Formula  Symmetry  Method  Result
CuC2N3  Cmcm  DFT-LDA  calculated smallest direct gap 1.754 eV
MnAl6Ge2  P-62m  r2SCAN meta-GGA  formation energy 0.02 eV per atom